compound, system, functional, remark, energy of the transition state relative to the gas-phase reactant [eV]
reaction (CH3)2NNH2* → N(CH3)2* + NH2* on Ru(0001) precovered with 1.3 dmbd per nm², "1.59 nm² cell, dmbd: 2,3-dimethylbutadiene", r2SCAN+rVV10//rev-vdW-DF2, the same calculation in rev-vdW-DF2 missed its lab check on clean surfaces' barriers; any barrier to entering the layer is left out, -1.27
reaction MoCp2Cl2* → MoCp2Cl* + Cl* on Mo(110) precovered with 11.4 H per nm², slab cell with a surface area of 1.75 nm², RPBE//rev-vdW-DF2, any barrier to entering the layer is left out; the top lies below the separated reactants or products, -0.69
the reaction Ir(CH2CHCH2)3* → Ir(CH2CHCH2)2* + CH2CHCH2* on Ir(211) precovered with 7.7 CO per nm², 1.82 nm² cell, optB88-vdW//rev-vdW-DF2, the same calculation in rev-vdW-DF2 missed its lab check on clean surfaces' barriers; any barrier to entering the layer is left out, -2.16